{"compound": "Ti₃VN₄", "space_group": "Cmmm, #65", "system": "biaxially strained by -0.75% in the (001) plane", "method": "DFT (PBEsol)", "cell volume per atom [Å3/atom]": 9.0}
{"compound": "ZnSnN2", "space_group": "R3m", "method": "PET-MAD-S 1.6 (machine-learned potential)", "cell volume per atom [Å3/atom]": 13.6}